First-principles data

Within HISS, an O-vacancy defect with 2 added H near the interface of amorphous SiO₂ on amorphous InGaZnO₄, model 2 (3.2 Å into the amorphous InGaZnO4 from interface 1) (remark: one site in one model; a metastable level in HSE06; the passivant doesn't stay bonded at the defect; includes a wider rearrangement of the stack; an unsure charge correction; the same calculation in HSE06 missed its lab check) is found to have a +3/+2 CTL referenced to the VBM of amorphous InGaZnO₄ of 2.48 eV.
N-decorated O vacancy near the interface of amorphous Al₂O₃ on amorphous InGaZnO₄ (0.7 Å into the amorphous InGaZnO4 from interface 2) was studied in HSE06 hybrid DFT (remark: one site in one model; a metastable level; the glass itself may hold the carrier; includes a wider rearrangement of the stack; an unsure charge correction; this method missed its lab check), where its +3/+2 CTL referenced to the VBM of amorphous InGaZnO₄ equals 1.63 eV and its +2/+1 CTL referenced to the VBM of amorphous InGaZnO₄ equals 0.77 eV.